DFT results

formula; space group; case; theory; result
Ga6 Ir1 Ru5; No. 71; 193Ir Mössbauer effect; r²SCAN; "quadrupole splitting (Ir) -0.29 mm/s; field gradient Vzz (Ir) -1.68 ×10²¹ V/m²; field gradient's asymmetry (Ir) 0.84"
Al2 Co2 Fe1 Hf2 Ir1; No. 115; 193Ir Mössbauer effect; r²SCAN; "quadrupole splitting (Ir) 0.77 mm/s; field gradient Vzz (Ir) 4.66 ×10²¹ V/m²; field gradient's asymmetry (Ir) 0.64"
In1 Sn2 Sr8; No. 12; 119Sn Mössbauer effect; r²SCAN; "quadrupole splitting (Sn) 0.26 mm/s; field gradient Vzz (Sn) -2.97 ×10²¹ V/m²; field gradient's asymmetry (Sn) 0.54"
Ga3 Ir2 Sr1; No. 63; 193Ir Mössbauer effect; r²SCAN; "quadrupole splitting (Ir) -3.34 mm/s; field gradient Vzz (Ir) -21.6 ×10²¹ V/m²; field gradient's asymmetry (Ir) 0.13"
Ba1 In8 Ir2; No. 12; 193Ir Mössbauer effect; r²SCAN; "quadrupole splitting (Ir) -0.40 mm/s; field gradient Vzz (Ir) -2.39 ×10²¹ V/m²; field gradient's asymmetry (Ir) 0.70"
Au1 Ir1 Mg2; No. 139; 197Au Mössbauer effect; r²SCAN; "quadrupole splitting (Au) 2.44 mm/s; field gradient Vzz (Au) 23.0 ×10²¹ V/m²; field gradient's asymmetry (Au) 0.00"
Au1 Co1 Hf4 P2; No. 6; 197Au Mössbauer effect; r²SCAN; "quadrupole splitting (Au) 3.39 mm/s; field gradient Vzz (Au) 28.2 ×10²¹ V/m²; field gradient's asymmetry (Au) 0.93"
Au2 Bi1 Ga1; No. 166; 197Au Mössbauer effect; r²SCAN; "quadrupole splitting (Au) 0.12 mm/s; field gradient Vzz (Au) 1.10 ×10²¹ V/m²; field gradient's asymmetry (Au) 0.00"
Fe6 Ir1 Ni1; No. 123; 193Ir Mössbauer effect; r²SCAN; "quadrupole splitting (Ir) -0.40 mm/s; field gradient Vzz (Ir) -2.58 ×10²¹ V/m²; field gradient's asymmetry (Ir) 0.00"
Ba2 In3 Ir2; No. 12; 193Ir Mössbauer effect; r²SCAN; "quadrupole splitting (Ir) 4.20 mm/s; field gradient Vzz (Ir) 25.3 ×10²¹ V/m²; field gradient's asymmetry (Ir) 0.69"
Ni3Ir2Ga3; Cmmm; 193Ir Mössbauer spectrum; r²SCAN; "quadrupole splitting (Ir) -2.11 mm/s; field gradient Vzz (Ir) -13.6 ×10²¹ V/m²; field gradient's asymmetry (Ir) 0.24"
Au1 K3 P2 Rb2; No. 194; 197Au Mössbauer effect; r2SCAN+rVV10; "quadrupole splitting (Au) -6.69 mm/s; field gradient Vzz (Au) -63.1 ×10²¹ V/m²; field gradient's asymmetry (Au) 0.00"
Ti2RhAu; P4/mmm; 197Au Mössbauer spectrum; r²SCAN; "quadrupole splitting (Au) -0.70 mm/s; field gradient Vzz (Au) -6.58 ×10²¹ V/m²; field gradient's asymmetry (Au) 0.00"
MgIr2Si2; I4/mmm; 193Ir Mössbauer spectrum; r²SCAN; "quadrupole splitting (Ir) -5.18 mm/s; field gradient Vzz (Ir) -33.6 ×10²¹ V/m²; field gradient's asymmetry (Ir) 0.00"
Au1 S4 Sc6; No. 63; 197Au Mössbauer effect; r²SCAN; "quadrupole splitting (Au) -2.32 mm/s; field gradient Vzz (Au) -19.0 ×10²¹ V/m²; field gradient's asymmetry (Au) 0.97"
Au2 Bi2 In2 Pt1; No. 12; 197Au Mössbauer effect; r2SCAN+rVV10; "quadrupole splitting (Au) -2.05 mm/s; field gradient Vzz (Au) -18.9 ×10²¹ V/m²; field gradient's asymmetry (Au) 0.34"
Au1 Nb6 Pd1; No. 65; 197Au Mössbauer effect; r²SCAN; "quadrupole splitting (Au) 0.58 mm/s; field gradient Vzz (Au) 5.31 ×10²¹ V/m²; field gradient's asymmetry (Au) 0.47"
ordered Rb1.5K0.5AuSb; No. 6; 197Au Mössbauer effect; r2SCAN+rVV10; "quadrupole splitting (Au) -5.25 mm/s; field gradient Vzz (Au) -49.5 ×10²¹ V/m²; field gradient's asymmetry (Au) 0.04"
Ga2 Ir1 Pt1 Sr1; No. 129; 193Ir Mössbauer effect; r²SCAN; "quadrupole splitting (Ir) -1.98 mm/s; field gradient Vzz (Ir) -12.9 ×10²¹ V/m²; field gradient's asymmetry (Ir) 0.00"
CoIrAl2; P4/mmm; 193Ir Mössbauer spectrum; r²SCAN; "quadrupole splitting (Ir) -0.35 mm/s; field gradient Vzz (Ir) -2.30 ×10²¹ V/m²; field gradient's asymmetry (Ir) 0.00"
Ir6 P1 Sc2; No. 225; 193Ir Mössbauer effect; r²SCAN; "quadrupole splitting (Ir) -0.60 mm/s; field gradient Vzz (Ir) -3.89 ×10²¹ V/m²; field gradient's asymmetry (Ir) 0.00"
Cu1 Ir2 Mg8; No. 12; 193Ir Mössbauer effect; r²SCAN; "quadrupole splitting (Ir) -1.51 mm/s; field gradient Vzz (Ir) -9.43 ×10²¹ V/m²; field gradient's asymmetry (Ir) 0.47"
PdAu2Bi4; C2/m; 197Au Mössbauer spectrum; r2SCAN+rVV10; "quadrupole splitting (Au) 0.59 mm/s; field gradient Vzz (Au) 4.85 ×10²¹ V/m²; field gradient's asymmetry (Au) 1"
Co4 Ir1 Ni4; No. 139; 193Ir Mössbauer effect; r²SCAN; quadrupole splitting (Ir) -0.03 mm/s